formula	space group	system	theory	remark	result
Ni2HfTe3	C2/m	(001) facet, film thickness 21.3 Å	DFT (LDA)	-	density of states within about 0.2 eV of the Fermi energy 0.885 states/eV per atom
Sc3Ga	-	(10-10) film, about 11 Å thick, with Fe for the outermost Sc	HSE12s	-	theoretical band gap 0.00 eV
CuRhCa3	Pmmn	-	DFT-PBEsol	-	frequency of the lowest Γ-point optical mode (negative values denote imaginary frequencies) 40.20 cm-1
tellurium(IV) oxide	Pmc21	-	r²SCAN+D3(BJ)	-	median optical transition energy E_med 6.672 eV
Co3RuLa2	P63/mmc	Ru-site Ir, sublattice concentration 1/6	r²SCAN+SOC	-	density of states within about 0.4 eV of the Fermi energy 1.194 states/eV per atom
CdAg3RbC6N6	P312	neutral Cd-on-Ag antisite defect, 34 atoms per supercell, pure elements as reference	DFT-HSE06	doubtful: it includes the strain energy of another functional's geometry	formation energy 1.19 eV
Co2NbScSb2	Pmn21	(010) facet, film thickness 8.4 Å	DFT-HSE06	-	VBM depth below vacuum 4.49 eV
Al6Cu	I4/mmm	(001) facet, film thickness 13.4 Å	DFT-PBEsol	doubtful: the k-mesh, or the interpolation on it, may be too coarse	E_surf 1.24 J m⁻²
Ge7Si	Pm	neutral vacant Si site (site 1 of 2), supercell of 32 atoms	DFT-HSE06	-	theoretical E_gap (HOMO-LUMO) 0.000 eV
PtRuTa2	I4/mmm	Ru-site Co, sublattice concentration 1/8	r²SCAN+rVV10	-	substitution energy E_sub 0.79 eV
V2CaO5	P21/m	-	DFT-HSE06	-	theoretical E_gap (HOMO-LUMO) 3.136 eV; largest local spin magnetic moment μ_spin 0.701 μ_B
Cu2NiCo3	Pm	-	DFT-PBEsol	-	density of states within about 0.4 eV of the Fermi energy 1.131 states/eV per atom; spin polarization around the Fermi energy -69.53 %; VRH shear modulus G 87.87 GPa; isotropic Young's modulus in the Voigt–Reuss–Hill (VRH) scheme 231.1 GPa; largest local spin magnetic moment μ_spin 1.707 μ_B; ν_VRH 0.315
Pb6MgS7	C2/m	(100) facet, film thickness 12.9 Å	DFT-HSE06	-	VBM depth below vacuum 4.86 eV
Cr4NbHf	F-43m	Cr-site Mn, sublattice concentration 1/16	DFT-r2SCAN	-	density of states within about 0.4 eV of the Fermi energy 0.736 states/eV per atom
MgCu2SiSe4	I-42m	-	PET-OMat-S (machine-learned potential)	-	C44 34.14 GPa; ν_VRH 0.322; longitudinal sound velocity v_l (polycrystalline) 4.523 km s⁻¹; aggregate shear-wave velocity V_S 2.320 km s⁻¹; Debye temperature from elastic constants 274.1 K
TlLaI	P-3m1	ultrathin sheet, 1-layer-thick film	rVV10	-	CBM depth below vacuum 3.68 eV